Simulation summary

Within B2GP-PLYP-D3(BJ)//ωB97X-D3(BJ), Br⁻ formation from gaseous MoO2ClBr by electron-induced ion-pair dissociation, leaving MoO2Cl⁺ (remark: not checked against measurements) is found to have a thermochemical threshold at 0 K of 9.63 eV.

gas-phase negative ion formation via e⁻ + TaCl4(NH2) → TaCl3(NH2)⁻ + Cl was studied in B2GP-PLYP-D3(BJ)//ωB97X-D3(BJ) (remark: not checked against measurements), where its thermochemical threshold at 0 K equals 2.70 eV.

the gas-phase dissociative ionization e⁻ + RhO(OH) → RhO + OH⁺ + 2 e⁻ was studied in B2GP-PLYP-D3(BJ)//ωB97X-D3(BJ) (remark: not checked against measurements), where its thermochemical threshold at 0 K equals 15.99 eV.

NbOF⁺ formation from gas-phase NbOF2 (e⁻ + NbOF2 → NbOF⁺ + F + 2e⁻) was studied in CCSD(T)//ωB97X-D3(BJ) (remark: not checked against measurements; some of this molecule's thresholds have a large triples correction), where its thermochemical threshold at 0 K equals 14.41 eV.

the gas-phase ion-pair formation e⁻ + BCl2Br → BClBr⁺ + Cl⁻ + e⁻ was studied in r²SCAN-D4//ωB97X-D3(BJ) (remark: not checked against measurements), where its thermochemical threshold at 0 K equals 8.70 eV.

Within B2GP-PLYP-D3(BJ)//ωB97X-D3(BJ), gas-phase negative ion formation via e⁻ + RuF(CO)3 → Ru(CO)3⁻ + F (remark: not checked against measurements) is found to have a thermochemical threshold at 0 K of 1.94 eV.

the loss of Cl⁻ from VCl3(NCO) on gas-phase electron attachment to leave neutral VCl2(NCO) was studied in ωB97M-V//ωB97X-D3(BJ) (remark: not checked against measurements), where its thermochemical threshold at 0 K equals -0.70 eV.

Within ωB97M-V//ωB97X-D3(BJ), the gas-phase dissociative ionization e⁻ + Pt(PF3)4 → Pt(PF3)3⁺ + PF3 + 2 e⁻ (remark: not checked against measurements) is found to have a thermochemical threshold at 0 K of 9.66 eV.

the gas-phase dissociative ionization e⁻ + TiCp(OMe) → TiCp⁺ + OCH3 + 2 e⁻ was studied in B2GP-PLYP-D3(BJ)//ωB97X-D3(BJ) (remark: not checked against measurements), where its thermochemical threshold at 0 K equals 10.61 eV.

Within ωB97M-V//ωB97X-D3(BJ), the gas-phase dissociative ionization e⁻ + C2F5CH=CH2 → CH2CHCF2⁺ + CF3 + 2 e⁻ (parent molecule: 3,3,4,4,4-pentafluoro-1-butene) is found to have a thermochemical threshold at 0 K of 11.25 eV.

Within PBE0-D3(BJ)//ωB97X-D3(BJ), Sn(OH)3⁺ formation from gas-phase SnH(OH)3 (e⁻ + SnH(OH)3 → Sn(OH)3⁺ + H + 2e⁻) (remark: not checked against measurements) is found to have a thermochemical threshold at 0 K of 10.96 eV.

Within r²SCAN-D4//ωB97X-D3(BJ), the electron-capture-induced dissociation of vapor-phase Ga(AsH3) into AsH3 and Ga⁻ (remark: not checked against measurements; an atom's spin-orbit lowering may be too small) is found to have a thermochemical threshold at 0 K of -0.15 eV.

the gas-phase electron-impact dissociative ionization NbFCl3 + e⁻ → F⁺ + NbCl3 + 2e⁻ was studied in r²SCAN-D4//ωB97X-D3(BJ) (remark: not checked against measurements), where its thermochemical threshold at 0 K equals 23.22 eV.

TaOCl⁺ formation from gas-phase TaOCl2 (e⁻ + TaOCl2 → TaOCl⁺ + Cl + 2e⁻) was studied in PBE0-D3(BJ)//ωB97X-D3(BJ) (remark: not checked against measurements), where its thermochemical threshold at 0 K equals 13.15 eV.

the gas-phase dissociative electron attachment e⁻ + SiMe2(OSiMe3)2 → CH3Si(O)(CH3)OSi(CH3)3⁻ + SiMe3 (parent molecule: octamethyltrisiloxane) was studied in ωB97M-V//ωB97X-D3(BJ) (remark: not checked against measurements), where its thermochemical threshold at 0 K equals 2.71 eV.

the gas-phase ion-pair formation e⁻ + SiH2=NH → SiHNH⁺ (rearranged) + H⁻ + e⁻ (parent molecule: silanimine) was studied in r²SCAN-D4//ωB97X-D3(BJ) (remark: not checked against measurements), where its thermochemical threshold at 0 K equals 8.92 eV.